Computed values

Crystal  Symmetry  Case  Functional  Remark  Result
monoclinic HfO₂  P2₁/c  F_O, in its lowest form at each charge  r²SCAN  not checked against measurements  relaxation volume at charge +1, Fermi level at the top of the valence band -0.3 Å3; Ω_rel for q = +1 with E_F at the conduction-band minimum 0.6 Å3; ∂E^f/∂ε_biax, (001) plane, tensile ε > 0, q = +1, E_F = VBM 11 meV/%; first derivative of the defect formation energy with respect to tensile strain, [100] uniaxial stress, q = +1, Fermi level pinned at the top of the valence band 30 meV/%
θ-Al₂Cu  -  Fe_Al  PBEsol  not checked against measurements  relaxation volume ΔV_rel -6.4 Å3; local magnetic moment on the solute atom 2.3 Bohr magnetons; ΔM_tot (defective minus pristine cell) 2.5 Bohr magnetons; dE_f/dε for biaxial strain in the (001) plane, tension positive 16 meV/%; dE_f/dε (uniaxial stress ∥ [100], tensile ε > 0) 5 meV/%
monoclinic ZrHfO₄  Pc  Cᵢ, an ordered alloy, in the lowest form on its migration path  HSE06  a rival form or path lies close; not checked against measurements  relaxation volume at charge +4, Fermi level at the top of the valence band 14.8 Å3; Ω_rel for q = +4 with E_F at the conduction-band minimum 21.8 Å3
C  Fd-3m  Ti on C's site, in its lowest form at each charge  r²SCAN  -  V_rel (q = 0) 11.4 Å3; rate of change of formation energy with (001) in-plane biaxial tensile strain at charge 0 -573 meV/%; strain derivative of the defect formation energy for uniaxial stress along [110] (tensile strain positive), charge state 0, minimum over defect orientations -387 meV/%; dE_f/dε for uniaxial stress ∥ [110] (ε > 0 in tension, q = 0, max. over orientations) -179 meV/%
rutile SnO₂  -  Al_Sn, in its lowest form at each charge  HSEsol  not checked against measurements  V_rel (q = 0) -6.8 Å3
4H-SiC  P6₃mc  B_C, in its lowest form at each charge  DD-r2SCAN  not checked against measurements  relaxation volume at charge +1, Fermi level at the top of the valence band 4.7 Å3; Ω_rel for q = +1 with E_F at the conduction-band minimum 5.2 Å3; ∂E^f/∂ε_biax, (001) plane, tensile ε > 0, q = +1, E_F = VBM -83 meV/%; first derivative of the defect formation energy with respect to tensile strain, [100] uniaxial stress, q = +1, Fermi level pinned at the top of the valence band -33 meV/%
tetragonal TiAl₃  I4/mmm  Co_Ti, D022 structure  r²SCAN  it's magnetic in only some functionals  Ω_rel (supercell size: 256 sites) -7.5 Å3; shortest defect–Al distance 2.63 Å; Bader net charge of the cobalt atom forming the defect -1.00 e; local magnetic moment of the Co defect atom, positive when parallel to the cell's total moment 1.27 Bohr magnetons
zinc-blende SiGe  F-43m  N on Si's site, an ordered alloy, in its lowest form at each charge  r²SCAN  the same atoms are lower as another defect; not checked against measurements  relaxation volume at charge -1, Fermi level at the top of the valence band -17.0 Å3; Ω_rel for q = -1 with E_F at the conduction-band minimum -14.2 Å3; ∂E^f/∂ε_biax, (001) plane, tensile ε > 0, q = -1, E_F = VBM 116 meV/%; lowest slope of formation energy vs. tensile strain among defect orientations, uniaxial stress along [110], charge -1, Fermi level at the valence band maximum -10 meV/%; upper limit over orientations of the formation energy vs. tensile strain slope, uniaxial stress along [110], charge -1, Fermi energy at the valence band edge 123 meV/%
alpha-MoSi2  I4/mmm  Cu on Mo's site  r²SCAN  not checked against measurements  relaxation volume ΔV_rel 0.3 Å3; dE_f/dε for biaxial strain in the (001) plane, tension positive -45 meV/%; dE_f/dε (uniaxial stress ∥ [100], tensile ε > 0) -17 meV/%
monoclinic ZrO₂  P2₁/c  V_O–Hᵢ complex, in its lowest form at each charge  HSE06  not checked against measurements  relaxation volume at charge -2, Fermi level at the top of the valence band 1.7 Å3; Ω_rel for q = -2 with E_F at the conduction-band minimum 2.9 Å3
NbAl3  I4/mmm  F migration by the interstitial mechanism, at the highest saddle for diffusion in three dimensions, F next to 1 Al  r²SCAN  rough, from a coarse k-mesh  relaxation volume ΔV_rel 15.4 Å3
cubic In₂O₃  -  N_O–V_O complex, in its lowest form at each charge  r²SCAN  not checked against measurements  relaxation volume at charge +1, Fermi level at the top of the valence band 4.3 Å3; Ω_rel for q = +1 with E_F at the conduction-band minimum 9.7 Å3; (dE_f/dε_∥)_min over orientations, (001) biaxial strain, tension positive, q = +1, E_F = E_VBM -71 meV/%; maximum dE_f/dε over defect orientations for biaxial tensile strain in the (001) plane, q = +1, E_F at the VBM -23 meV/%; lowest slope of formation energy vs. tensile strain among defect orientations, uniaxial stress along [110], charge +1, Fermi level at the valence band maximum -41 meV/%; upper limit over orientations of the formation energy vs. tensile strain slope, uniaxial stress along [110], charge +1, Fermi energy at the valence band edge 0 meV/%